Compound, Symmetry, Method, Mean atomic volume [Å³/atom]
Sr11Ir4O24, I41/a, DFT (r2SCAN), 14.1
Ni2PtCu, Cmmm, DFT (r2SCAN), 12.1
HfZrTa2Si2, I4mm, DFT (r2SCAN), 17.9
LiCmPo2, R-3m, r2SCAN+rVV10, 31.5
Ca5Mo2N7, P-1, DFT (r2SCAN), 15.7
Na3LaCe2Se6, C2/m, r2SCAN+rVV10, 27.6
La4GeAs2S, P2/m, r2SCAN+rVV10, 28.8
BaZnSn2S6, C2/c, r2SCAN+rVV10, 25.7
Tl2PbVCl6, P-1, r2SCAN+U+rVV10, 27.9
CaGeSi, C2/m, DFT (r2SCAN), 23.1
Ba2SrS3, Immm, r2SCAN+rVV10, 30.9
K2BaRhO4, I-4m2, DFT (r2SCAN), 17.4
SrCaCoF7, Pnma, r2SCAN+U, 14.2
Ca4Co3In16, P4/mmm, DFT (r2SCAN), 23.0
Au5Ga2Al2, P-1, DFT (r2SCAN), 17.6
Ce2Ni3PtSi4, P-4m2, DFT (r2SCAN), 15.8
HfTiPt6, P4/mmm, DFT (r2SCAN), 15.6
Mn4Rh3Pt, R-3m, DFT (r2SCAN), 14.3
K2NpBr4Cl2, C2/m, r2SCAN+U, 34.5
Rb2PaUSe6, Fm-3m, r2SCAN+rVV10, 32.4
Mn7W(PO4)12, P1, r2SCAN+U, 11.5
K6BaO4, P63mc, DFT (r2SCAN), 21.9
CsK2BAs2, C2/c, r2SCAN+rVV10, 33.3
Sr2ZnSnN, P21/m, r2SCAN+rVV10, 25.1
LaY2Sc2, P4/mbm, DFT (r2SCAN), 31.1
MgPdCu2, P4/mmm, DFT (r2SCAN), 13.5
Mg2PtIn, P63/mmc, DFT (r2SCAN), 19.6
Sr3Pd2Au9, Immm, DFT (r2SCAN), 21.7
NaFeTiTe3, P-1, DFT (r2SCAN), 26.4
Hf3NiRh2Al3, P-62m, DFT (r2SCAN), 16.3
Ti4AuSnC2, P-6m2, DFT (r2SCAN), 14.4
LiLaPH, P4/nmm, DFT (r2SCAN), 16.9